DFT results

H-terminated Si(001)-(2×1), band of the wag of SiH2 bonded to two Si (one mode per cell) at the reacting site before the step H* + H* → H2(g) (with both atoms from the first of two neighbouring top atoms that aren't dimerised (SiH-H and GeH-H); each site atom also has an outer H), computational cell 2.4 nm² in area / r2SCAN+rVV10 / band position (harmonic approximation): 657 cm⁻¹ / harmonic frequency with H replaced by D: 498 cm⁻¹
α-cristobalite SiO2(101) surface with 4.9 single silanol groups per nm², band of the antisymmetric C-H stretch of CH3 bonded to N (the higher in wavenumber of 2 such; 6 modes per cell) at the reacting site after the step O-H* + SiMe2(NMe2)2 → O-SiMe(NMe2)2* + CH4, computational cell 1.6 nm² in area / r2SCAN+rVV10 (remark: such values missed their lab check in r2SCAN+rVV10; the product may have lower forms) / intensity-weighted average harmonic wavenumber: 3064 cm⁻¹ / band position with Morse anharmonic correction: 2931 cm⁻¹ / harmonic frequency with H replaced by D: 2269 cm⁻¹